Simulation summary

SrTi2O5 (Cmcm); HSE06; calculated band-gap energy 3.9 eV
LaY3Al2 (Pmc21); r2SCAN; maximum ρλ over the transport axes 34.1 ×10⁻¹⁶ Ω m²
Mg12InSn3 (P4/mmm); r2SCAN; average atomic basin volume of magnesium from Bader analysis 10.4 Å3; average atomic basin volume of indium from Bader analysis 56.9 Å3; average atomic basin volume of tin from Bader analysis 57.5 Å3
C22H22CuN8O4 (P-1); r2SCAN+rVV10; shortest N–H bond length 1.02 angstrom; shortest C–H bond length 1.08 angstrom; shortest C–N bond length 1.30 angstrom; shortest C–O bond length 1.35 angstrom; distance between nearest carbon atoms 1.38 angstrom; shortest Cu–N bond length 1.94 angstrom